| Crystal | System | Theory | Remark | Result |
|---|---|---|---|---|
| amorphous In-Ga oxide (In:Ga = 1:2) | Ga atom (bonded to 5 O at 1.89 to 2.05 Å), defect-free, quenched sample 5 | DFT-r2SCAN | such values missed their lab check; a learned potential made the glass; the sign means little, as η is near 1 | quadrupole coupling C_Q of ⁷¹Ga -18.8 MHz; field-gradient asymmetry η 0.99 |
| amorphous In-Ga-Zn oxide (In:Ga:Zn = 3:2:1) | Ga atom (bonded to 4 O at 1.82 to 1.92 Å), defect-free, quenched sample 7 | HSE06 on r2SCAN geometries | such values missed their lab check; a learned potential made the glass | quadrupole coupling C_Q of ⁷¹Ga 21.1 MHz |
| amorphous In-Ga oxide (In:Ga = 2:1) | Ga atom (neighbours O at 1.84, 1.88, 1.98 and 2.04 Å; H at 1.77 Å; nearest metal In at 3.30 Å; 1.77 Å from the defect) at an O vacancy holding one H (charge +1; as H on metal; the missing O was bonded to 1 In and 2 Ga; nearest metals Ga at 1.8 Å, Ga at 2.0 Å, In at 2.6 Å, In at 3.3 Å and In at 3.3 Å) | HSE06 on r2SCAN geometries | such values missed their lab check; a learned potential made the glass | quadrupole coupling C_Q of ⁷¹Ga 12.1 MHz; field-gradient asymmetry η 0.65 |
| a-Ga-Zn-O (cation ratio Ga:Zn = 1:5) | Ga atom (bonded to 4 O at 1.83 to 1.86 Å) (the lower in coupling of 2 such), melt-quench model no. 4, without defects | HSE06 on r2SCAN geometries | such values missed their lab check; a learned potential made the glass | quadrupole coupling C_Q of ⁷¹Ga -17.6 MHz |
| amorphous In-Ga oxide (In:Ga = 1:5) | Ga atom (bonded to 4 O; 2.36 Å from the defect) at interstitial H (charge -1; as a hydroxyl; nearest metals Ga at 2.4 Å, Ga at 2.6 Å, Ga at 2.7 Å, Ga at 2.7 Å and Ga at 2.8 Å) | LAK on r2SCAN geometries | such values missed their lab check; a learned potential made the glass; metals trap two of the electrons, and in HSE06 such forms are almost never as stable as charge +1 | quadrupole coupling C_Q of ⁷¹Ga -14.6 MHz |
| a-Ga-Zn-O (cation ratio Ga:Zn = 5:1) | Ga atom (bonded to 5 O; 3.34 Å from the defect) at an O vacancy holding one H (charge +1; as H on metal; the missing O was bonded to 3 Ga; nearest metals Ga at 1.6 Å, Ga at 2.0 Å, Ga at 3.0 Å, Ga at 3.1 Å and Zn at 3.3 Å) | DFT-r2SCAN | such values missed their lab check; a learned potential made the glass; includes a lasting rearrangement of the glass | quadrupole coupling C_Q of ⁷¹Ga -17.6 MHz; field-gradient asymmetry η 0.84 |
| amorphous indium gallium zinc oxide with an atomic ratio of In:Ga:Zn = 1:3:2 | Ga atom (bonded to 4 O; 3.06 Å from the defect) at interstitial H (charge -1; as H on metal; nearest metals Zn at 1.8 Å, In at 2.0 Å, Zn at 2.0 Å, Ga at 3.1 Å and Zn at 3.6 Å) | HSE06 on r2SCAN geometries | such values missed their lab check; a learned potential made the glass; usually not the lowest form at this charge; includes a lasting rearrangement of the glass; the sign means little, as η is near 1 | quadrupole coupling C_Q of ⁷¹Ga 8.5 MHz |
| amorphous indium gallium zinc oxide with an atomic ratio of In:Ga:Zn = 1:4:1 | Ga atom (bonded to 4 O; 3.33 Å from the defect) at an O vacancy (charge 0; the missing O was bonded to 3 Ga; nearest metals Ga at 1.4 Å, Ga at 1.7 Å, Ga at 2.0 Å, Ga at 3.3 Å and Ga at 3.7 Å) | HSE06 on r2SCAN geometries | such values missed their lab check; a learned potential made the glass; includes a lasting rearrangement of the glass | quadrupole coupling C_Q of ⁷¹Ga -17.7 MHz |